Computed values

Pd2PtCu4 (R-3m) was studied in r2SCAN, where its shear elastic modulus equals 69 GPa and its Young's modulus equals 184 GPa.

Within r2SCAN, RuPt8 (I4/mmm) is found to have a shear elastic modulus of 81 GPa and a Young's modulus of 221 GPa.

BiIn3Te2 (I4/mmm) was studied in r2SCAN+rVV10, where its shear elastic modulus equals 24 GPa and its Young's modulus equals 62 GPa.

Within r2SCAN, LaInS3 (Pnma) is found to have a shear elastic modulus of 27 GPa and a Young's modulus of 71 GPa.

Tl2Cu5Te5 (Cmcm) was studied in PBEsol, where its shear elastic modulus equals 14 GPa and its Young's modulus equals 37 GPa.

Within r2SCAN, Cu15Se8 (P21) is found to have a shear elastic modulus of 22 GPa and a Young's modulus of 61 GPa.

ThSi2 (I41/amd) was studied in r2SCAN, where its shear elastic modulus equals 44 GPa and its Young's modulus equals 117 GPa.

Within r2SCAN, CuSc7Zr4N12 (R-3m) is found to have a shear elastic modulus of 109 GPa and a Young's modulus of 279 GPa.

CdSnO2(OH)2 (Cm) was studied in r2SCAN, where its shear elastic modulus equals 40 GPa and its Young's modulus equals 103 GPa.

Ca6Mg2Sb2Te5 (R-3m) was studied in r2SCAN+rVV10, where its shear elastic modulus equals 28 GPa and its Young's modulus equals 69 GPa.

Within r2SCAN, Y2MnIr5B2 (P4/mbm) is found to have a shear elastic modulus of 84 GPa and a Young's modulus of 223 GPa.

Within r2SCAN, Sr2C3 (I-43d) is found to have a shear elastic modulus of 34 GPa and a Young's modulus of 85 GPa.

Within r2SCAN, NdHoSiO4Te (Pbcm) is found to have a shear elastic modulus of 61 GPa and a Young's modulus of 156 GPa.

Within r2SCAN, SnGeTe2 (P21/c) is found to have a shear elastic modulus of 12 GPa and a Young's modulus of 30 GPa.

ZrPt2 (Pnma) was studied in r2SCAN, where its shear elastic modulus equals 71 GPa and its Young's modulus equals 192 GPa.

Bi7As9O24 (P1) was studied in r2SCAN, where its shear elastic modulus equals 21 GPa and its Young's modulus equals 50 GPa.